Calculated properties

We ran LAK on ZnScAlSnN4 (space group Pm) and found that its electron effective mass is 0.22 electron masses.
When a free-standing 2D crystal of PtS2 (space group R-3m) (2-layer slab) is calculated with LDA, the cleavage energy is 0.5 J/m².